When the band of the Si-O stretch of OH bonded to Si (mixed with the bend of OH bonded to Si; motion of the slab's own bonds; the lower in wavenumber of 2 such; 3 modes per cell) at the reacting site before the step O-H* + Hf(MeCp)2Me(OMe) → O-Hf(MeCp)2Me* + MeOH on hydroxylated (101) face of α-cristobalite SiO₂ with 4.9 OH nm⁻² present as single silanols (supercell cross-section 1.6 nm²) is calculated with PBEsol, the mean internuclear distance r of the bonds taking part in the stretch is 1.641 Å.